DFT results

HfRhAs (P-62m) / PET-MAD-S 1.6 (machine-learned potential) / elastic constant C44: 77.73 GPa / Poisson's ratio (Hill average): 0.315 / longitudinal speed of sound in a polycrystal: 4.668 km/s / transverse speed of sound in a polycrystal: 2.427 km/s / elastic Debye temperature: 319.8 K
TiNi4 intermetallic (I4/m) / SevenNet-l3i5 (machine-learned potential) / elastic constant C44: 96.32 GPa / Poisson's ratio (Hill average): 0.357 / longitudinal speed of sound in a polycrystal: 5.886 km/s / transverse speed of sound in a polycrystal: 2.775 km/s / elastic Debye temperature: 412.0 K
scandium molybdenum carbide (ScMoC2) (P6_3/mmc) / PET-MAD-S 1.6 (machine-learned potential) / elastic constant C44: 162.6 GPa / Poisson's ratio (Hill average): 0.251 / longitudinal speed of sound in a polycrystal: 8.443 km/s / transverse speed of sound in a polycrystal: 4.871 km/s / elastic Debye temperature: 722.5 K
Ti3Ru4Zn intermetallic (R-3m) / PET-MAD-S 1.6 (machine-learned potential) / elastic constant C44: 99.45 GPa / Poisson's ratio (Hill average): 0.302 / longitudinal speed of sound in a polycrystal: 5.655 km/s / transverse speed of sound in a polycrystal: 3.010 km/s / elastic Debye temperature: 413.9 K
In2AsSb (I-42d) / r²SCAN / elastic constant C44: 33.45 GPa / Poisson's ratio (Hill average): 0.283 / Vickers hardness (empirical estimate): 3.811 GPa / longitudinal speed of sound in a polycrystal: 3.866 km/s / transverse speed of sound in a polycrystal: 2.127 km/s / elastic Debye temperature: 222.9 K
FrRb2TaTe4 (I-42m) / GGA-PBEsol / elastic constant C44: -2.33 GPa
InGaCrAlO6 (R3) / GGA-PBEsol / elastic constant C44: 100.2 GPa / highest zone-centre vibration of the computed cell: 670.1 cm⁻¹ / largest spin moment on one atom: 2.772 μB / magnetocrystalline anisotropy (positive for an easy axis): 0.004 meV/atom / magnetocrystalline anisotropy per volume (positive for an easy axis): 0.070 MJ/m³ / orbital moment of the most magnetic element: -0.034 μB
barium indium telluride (BaIn2Te4) (P4/nbm) / PET-OMat-S (machine-learned potential) / elastic constant C44: 9.04 GPa / Poisson's ratio (Hill average): 0.271 / longitudinal speed of sound in a polycrystal: 2.444 km/s / transverse speed of sound in a polycrystal: 1.370 km/s / elastic Debye temperature: 133.3 K
TiPdAu intermetallic (I4mm) / PET-OMAD-S (machine-learned potential) / elastic constant C44: 76.31 GPa / Poisson's ratio (Hill average): 0.370
Cd5SSeTe3 (R3m) / Stillinger-Weber (force field) / elastic constant C44: 22.47 GPa / Poisson's ratio (Hill average): 0.282 / longitudinal speed of sound in a polycrystal: 3.740 km/s / transverse speed of sound in a polycrystal: 2.059 km/s / elastic Debye temperature: 218.2 K
CdInPSe (R3m) / GGA-PBEsol / elastic constant C44: 19.68 GPa / Poisson's ratio (Hill average): 0.326 / longitudinal speed of sound in a polycrystal: 4.146 km/s / transverse speed of sound in a polycrystal: 2.106 km/s / elastic Debye temperature: 235.1 K
IrRhPd (P-3m1) / PET-OMat-S (machine-learned potential) / elastic constant C44: 80.87 GPa / Poisson's ratio (Hill average): 0.297 / longitudinal speed of sound in a polycrystal: 4.984 km/s / transverse speed of sound in a polycrystal: 2.678 km/s / elastic Debye temperature: 364.4 K
LiAgScAlSe4 (I-4) / PET-OMAD-S (machine-learned potential) / elastic constant C44: 12.00 GPa / highest zone-centre vibration of the computed cell: 348.2 cm⁻¹ / energy of mixing from LiAgAl2Se4 and LiAgSc2Se4 in the I-4 structure: 4.980 meV/atom / Poisson's ratio (Hill average): 0.378 / longitudinal speed of sound in a polycrystal: 3.744 km/s / transverse speed of sound in a polycrystal: 1.656 km/s
AgHg3SbO6 (R-3c) / SevenNet-l3i5+D3(BJ) (machine-learned potential) / elastic constant C44: 20.01 GPa / Poisson's ratio (Hill average): 0.323 / longitudinal speed of sound in a polycrystal: 3.016 km/s / transverse speed of sound in a polycrystal: 1.542 km/s / elastic Debye temperature: 206.4 K
titanium selenide (Ti2Se3) (R-3) / PET-MAD-S 1.6 (machine-learned potential) / elastic constant C44: 58.66 GPa / Poisson's ratio (Hill average): 0.210
BaRh3Ge2 (P6/mmm) / r²SCAN / elastic constant C44: 74.29 GPa / Poisson's ratio (Hill average): 0.274 / longitudinal speed of sound in a polycrystal: 5.096 km/s / transverse speed of sound in a polycrystal: 2.844 km/s / elastic Debye temperature: 357.8 K
titanium nickel silicide (Ti2NiSi2) (P4/mbm) / MACE-MPA-0 (machine-learned potential) / elastic constant C44: 125.4 GPa / Poisson's ratio (Hill average): 0.276 / longitudinal speed of sound in a polycrystal: 7.494 km/s / transverse speed of sound in a polycrystal: 4.169 km/s / elastic Debye temperature: 575.5 K
In2Al4P5As (P3m1) / PET-OMat-S (machine-learned potential) / elastic constant C44: 33.65 GPa / Poisson's ratio (Hill average): 0.267 / Vickers hardness (empirical estimate): 5.894 GPa
YGeS (P4/nmm) / PET-OMAD-S (machine-learned potential) / elastic constant C44: 44.34 GPa / Poisson's ratio (Hill average): 0.234 / longitudinal speed of sound in a polycrystal: 5.383 km/s / transverse speed of sound in a polycrystal: 3.172 km/s / elastic Debye temperature: 384.5 K
Sr4Pt2Pd intermetallic (R-3m) / PET-OMat-S (machine-learned potential) / elastic constant C44: 21.48 GPa / highest zone-centre vibration of the computed cell: 135.2 cm⁻¹ / Poisson's ratio (Hill average): 0.299 / longitudinal speed of sound in a polycrystal: 3.016 km/s / transverse speed of sound in a polycrystal: 1.616 km/s / elastic Debye temperature: 174.7 K
Au4In5Sn3 intermetallic (I-42m) / MACE-MPA-0 (machine-learned potential) / elastic constant C44: 14.97 GPa / Poisson's ratio (Hill average): 0.369 / longitudinal speed of sound in a polycrystal: 2.946 km/s / transverse speed of sound in a polycrystal: 1.342 km/s / elastic Debye temperature: 153.3 K
cadmium sulfide (CdS) (P4_2/mnm) / MACE-MPA-0 (machine-learned potential) / elastic constant C44: 12.96 GPa / Poisson's ratio (Hill average): 0.370 [experimental value: CdS (hexagonal, P63mc): Poisson's ratio = 0.38 (293 K, polycrystal average from single-crystal data)]
Co2Cu5 intermetallic (I4/mmm) / MACE-MPA-0 (machine-learned potential) / elastic constant C44: 86.38 GPa / Poisson's ratio (Hill average): 0.317 / longitudinal speed of sound in a polycrystal: 4.992 km/s / transverse speed of sound in a polycrystal: 2.582 km/s / elastic Debye temperature: 378.4 K
scandium indium gallium oxide (Sc2InGaO6) (R-3) / MACE-MPA-0+D3(BJ) (machine-learned potential) / elastic constant C44: 53.99 GPa / highest zone-centre vibration of the computed cell: 617.7 cm⁻¹ / energy of mixing from ScInO3 and ScGaO3 in the R-3 structure: 9.461 meV/atom / Poisson's ratio (Hill average): 0.293 / longitudinal speed of sound in a polycrystal: 6.728 km/s / transverse speed of sound in a polycrystal: 3.640 km/s
HgZn4S2Te3 (R3m) / PET-MAD-S 1.6 (machine-learned potential) / elastic constant C44: 21.26 GPa / Poisson's ratio (Hill average): 0.306 / longitudinal speed of sound in a polycrystal: 3.793 km/s / transverse speed of sound in a polycrystal: 2.007 km/s / elastic Debye temperature: 225.3 K
NbPt8 intermetallic (I4/mmm) / SevenNet-l3i5 (machine-learned potential) / elastic constant C44: 65.11 GPa / Poisson's ratio (Hill average): 0.395 / longitudinal speed of sound in a polycrystal: 4.008 km/s / transverse speed of sound in a polycrystal: 1.669 km/s / elastic Debye temperature: 223.4 K
La3CoBi intermetallic (I4/mcm) / MACE-MPA-0 (machine-learned potential) (remark: doubtful) / elastic constant C44: 25.72 GPa / Poisson's ratio (Hill average): 0.327 / longitudinal speed of sound in a polycrystal: 2.948 km/s / transverse speed of sound in a polycrystal: 1.494 km/s / elastic Debye temperature: 160.9 K
titanium niobium aluminum carbide (Ti3Nb2Al2C3) (R3m) / PET-MAD-S 1.6 (machine-learned potential) / elastic constant C44: 140.0 GPa / Poisson's ratio (Hill average): 0.196
titanium iridium cobalt germanide (TiIrCoGe) (I-4m2) / GGA-PBEsol / elastic constant C44: 73.25 GPa / Poisson's ratio (Hill average): 0.359
CsRb2Ag3P2 (R-3m) / GGA-PBEsol / elastic constant C44: 13.38 GPa / highest zone-centre vibration of the computed cell: 312.7 cm⁻¹ / Poisson's ratio (Hill average): 0.302 / longitudinal speed of sound in a polycrystal: 2.866 km/s / transverse speed of sound in a polycrystal: 1.526 km/s / elastic Debye temperature: 166.6 K
MgZr4Rh5 intermetallic (P4/mmm) / SevenNet-0 (machine-learned potential) (remark: doubtful: it relaxed to a cell whose proportions differ from the given one's by over 8%) / elastic constant C44: 42.37 GPa / Poisson's ratio (Hill average): 0.406 / longitudinal speed of sound in a polycrystal: 4.474 km/s / transverse speed of sound in a polycrystal: 1.780 km/s / elastic Debye temperature: 229.6 K
Ca3CuN2O (P4/mmm) / MACE-MPA-0 (machine-learned potential) / elastic constant C44: 20.18 GPa / Poisson's ratio (Hill average): 0.301 / longitudinal speed of sound in a polycrystal: 6.122 km/s / transverse speed of sound in a polycrystal: 3.267 km/s / elastic Debye temperature: 438.6 K